{"formula": "surface decomposition of Mo(CH2CHCH2)* to Mo* + CH2CHCH2* over Mo(110)", "xc": "RPBE//rev-vdW-DF2", "remark": "this method puts whole depositions too far uphill", "reaction energy for separately adsorbed reactants and products [eV]": -0.20}
{"formula": "*CH2CC → *CHCC + *H on the Al/Sc-terminated Al3Sc(111) facet", "xc": "optB88-vdW//rev-vdW-DF2", "remark": "not checked against measurements", "reaction energy for separately adsorbed reactants and products [eV]": -0.39}